Computed values

formula	symmetry	functional	result
NiMgP<sub>2</sub>S<sub>6</sub>	P2<sub>1</sub>, #4	r2SCAN+rVV10	average volume per atom 19.6 Å^3/atom
Rh<sub>2</sub>NiLu<sub>3</sub>	P4/mmm, #123	r2SCAN	G 49 GPa; Young's modulus 130 GPa
Cu<sub>4</sub>Ag<sub>12</sub>TeBr<sub>15</sub>	I-43m, #217	r2SCAN	E<sub>form</sub> -0.38 eV atom⁻¹
Al<sub>3</sub>Zn<sub>2</sub>Cd<sub>2</sub>Cu<sub>3</sub>Te<sub>8</sub>Se<sub>2</sub>	C2, #5	r2SCAN	calculated band gap E<sub>g</sub> 1.15 eV